Calculations on the (10-10) surface of SiC (space group P63mc) (against: water) with band alignment (HSE06, as a correction to r2SCAN+rVV10) yield a band-edge margin for hydrogen production at pH 7 with the HSE06 hybrid functional of 1.13 eV, a VBM offset below the O₂/H₂O redox level at pH 7 (HSE06) of 0.93 eV and a HSE06 limiting driving force for water splitting at pH 7 on the most stable surface of 0.93 eV.
Calculations on the (10-10) surface of Al3BC3 (space group P63/mmc) (against: water) with band alignment (HSE06, as a correction to r2SCAN+rVV10) (remark: the crystal distorts in a learned potential) yield a band-edge margin for hydrogen production at pH 7 with the HSE06 hybrid functional of 1.58 eV, a VBM offset below the O₂/H₂O redox level at pH 7 (HSE06) of -0.16 eV and a HSE06 limiting driving force for water splitting at pH 7 on the most stable surface of -0.16 eV.
Calculations on the (001) surface of SiAsSe (space group Pnna) (against: water) with band alignment (HSE06, as a correction to r2SCAN+rVV10) yield a band-edge margin for hydrogen production at pH 7 with the HSE06 hybrid functional of 0.68 eV, a VBM offset below the O₂/H₂O redox level at pH 7 (HSE06) of 0.70 eV and a HSE06 limiting driving force for water splitting at pH 7 on the most stable surface of 0.68 eV.
With band alignment (HSE06, as a correction to r2SCAN+rVV10), we obtain for W7S30 (001) (space group P1, No. 1) a band-edge margin for hydrogen production at pH 7 with the HSE06 hybrid functional of 0.56 eV, a VBM offset below the O₂/H₂O redox level at pH 7 (HSE06) of 0.61 eV and a HSE06 limiting driving force for water splitting at pH 7 on the most stable surface of 0.56 eV.
Calculations on the (101) surface of LiAgAl2Se4 (space group I-4) (against: water) with band alignment (HSE06, as a correction to r2SCAN+rVV10) (remark: from the mean of two faces 0.5 eV apart; about 0.4 eV more on a face of like energy) yield a band-edge margin for hydrogen production at pH 7 with the HSE06 hybrid functional of 0.67 eV.
Calculations on the (0001) surface of W4Mo5Se6S36 (space group P3) (against: water) with band alignment (HSE06, as a correction to r2SCAN+rVV10) (remark: about 0.4 eV less on a face of like energy) yield a band-edge margin for hydrogen production at pH 7 with the HSE06 hybrid functional of 0.56 eV.
Calculations on Sb3AsO6 (010) (space group P-1, No. 2) (against: water) with band alignment (HSE06, as a correction to r2SCAN+rVV10) yield a band-edge margin for hydrogen production at pH 7 with the HSE06 hybrid functional of 0.97 eV, a VBM offset below the O₂/H₂O redox level at pH 7 (HSE06) of 1.00 eV and a HSE06 minimum band-edge margin for overall water splitting at neutral pH of 0.97 eV.
Calculations on the (010) surface of Li4GaAl3Te4Se4 (space group P1) (against: water) with band alignment (HSE06, as a correction to r2SCAN+rVV10) yield a band-edge margin for hydrogen production at pH 7 with the HSE06 hybrid functional of 0.81 eV, a VBM offset below the O₂/H₂O redox level at pH 7 (HSE06) of 0.94 eV and a HSE06 limiting driving force for water splitting at pH 7 on the most stable surface of 0.81 eV.
With band alignment (HSE06, as a correction to r2SCAN+rVV10), we obtain for Ac4GaN5 (100) (space group Cmc2_1, No. 36) (against: water) (remark: about 0.8 eV less on a face of like energy) a band-edge margin for hydrogen production at pH 7 with the HSE06 hybrid functional of 2.89 eV.
With band alignment (HSE06, as a correction to r2SCAN+rVV10), we obtain for CaMg3Cd4Ge8N16 (100) (space group P1, No. 1) (against: water) (remark: from the mean of two faces 0.7 eV apart) a band-edge margin for hydrogen production at pH 7 with the HSE06 hybrid functional of 1.02 eV, a VBM offset below the O₂/H₂O redox level at pH 7 (HSE06) of 0.81 eV and a HSE06 limiting driving force for water splitting at pH 7 on the most stable surface of 0.81 eV.